Q: What does MS2 give for Hg$_{2}$PdMg$_{4}$ in R$\bar{3}$m (remark: doubtful: it includes the strain energy of another functional's geometry)?
A: The ΔH$_{f}$ is -0.38 eV per atom.

Task: estimate the rev-vdW-DF2 result for Sb$_{4}$O$_{2}$S$_{2}$TeSe in P$\bar{1}$ (ordered, space group P$\bar{1}$, 100% unlike pairs).
Answer: ΔH$_{f}$ -0.66 eV per atom

Task: estimate the MACE-MPA-0 (machine-learned potential) result for Al$_{2}$In$_{3}$N$_{2}$P$_{3}$ in R3m.
Answer: ΔH$_{f}$ -0.25 eV per atom

Q: What does DFT-PBEsol give for FeNi12Ag3 in P4/mmm?
A: The ΔH$_{f}$ is 0.15 eV per atom.